First-principles data

1. hexagonal lanthanum oxide in P3̄m1, germanium-oxygen pair (Ge_La–Oᵢ), charge +2, spin 1/2, about C1 symmetry, nucleus: O with 1 O at 1.32 Å and 5 La at 2.61 to 3.20 Å, 1.32 Å from the atom with the most spin: HSE06 ¹⁷O A-tensor eigenvalue of smallest magnitude 30.3 MHz, ¹⁷O A-tensor eigenvalue of intermediate magnitude 34.2 MHz, largest-magnitude principal value of the ¹⁷O hyperfine tensor -165 MHz, A_iso^core(¹⁷O) 53.3 MHz
2. bulk CuCl2 in C2/m, etch reaction CuCl2(s) + HNMe2(g) → CuCl(NMe2)(g) + HCl(g): rev-vdW-DF2//r²SCAN+rVV10 (remark: only r2SCAN+rVV10 has a lab check's verdict) overall reaction energy per atom removed 1.53 eV
3. orthorhombic Pmc2₁ MgZnO₂ with Sb at 1.3×10²¹ cm⁻³ on 6.25% of Zn sites, chemically ordered alloy, neutral supercell dopants, host r2SCAN lattice constants, m site symmetry, SOC neglected: r2SCAN (remark: not checked against measurements; another form is close in energy, and other methods may prefer it) shift with doping of the lowest-lying state of the split conduction band minimum (CBM) -1.903 eV, unfolding weight of the lowest-energy CBM sublevel 19 %, shift with doping of the next-to-lowest level of the split conduction band minimum (CBM) 0.341 eV, spectral weight carried by the second-lowest level arising from the conduction-band-edge splitting 75 %
4. tetragonal strontium titanate, palladium-on-titanium substitution (Pd_Ti), charge -2, spin 1, about Ci symmetry, nucleus: Ti with 6 O at 1.80 to 2.02 Å, 3.9 Å from the atom with the most spin, mean of 4 alike: PBEsol on HSE06 geometries (remark: hardly checked against measurements for such a metal; much of the isotropic part may be the PAW potential's error; some of the distortion may be the host's own; the orbital term is left out, and may be large) isotropic HFCC of titanium-47 -4.06 MHz
5. hydroxylated β-Ga2O3(010), with 5.8 terminal OH and 5.8 bridging OH per nm², O atom (in C4H10GaO3; bonded to C and O) of the adsorbed product of the step O-GaEt2* + O3 → O-GaEt(CH2CH2-OOOH)* (earlier: GaEt3 binds at O-H and loses Et as C2H6), coverage 0.73 per nm²: HSE06 ΔSCF on r²SCAN+rVV10 geometries (remark: its lab check passed, but had no case like this; the product may have lower forms; less sure, as electrons probably drifted into a level that the hole pulls down) O 1s binding energy (referenced to the vacuum level of the adsorbate-free surface, calibrated to one measured line) 538.76 eV, O 1s CLS relative to the substrate component 3.00 eV
6. an α-In2Se3-type monolayer of AlInSeTe2 (Te-Al-Se-In-Te from the bottom), the polar form is the one with its fourfold metal below, uniform polarization reversal at fixed lattice, at the transition state: r²SCAN+rVV10 (remark: not checked against measurements) maximum In-Te distance for In with 4 neighbors 2.82 Å
7. the reaction SiHF3* → SiF3* + H* on Rh(100): rev-vdW-DF2 (remark: not checked against measurements) reaction energy E_rxn, non-interacting separate adsorbates -1.40 eV
8. α-cristobalite SiO₂(101) with 4.9 OCH₃ per 100 Å², etch step (*O)3Si(OCH3) + HF(g) → (*O)3SiF + CH3OH(g) (HF replacing OCH3), cell area 1.63 nm²: r²SCAN+rVV10 (remark: charges from the smooth valence density) atoms-in-molecules charge on the reacting silicon atom in the transition structure 3.25 e, atoms-in-molecules charge on the reacting oxygen atom in the transition structure -1.35 e, atoms-in-molecules charge on the reacting fluorine atom in the transition structure -0.81 e, atoms-in-molecules charge on the reacting hydrogen atom in the transition structure 0.69 e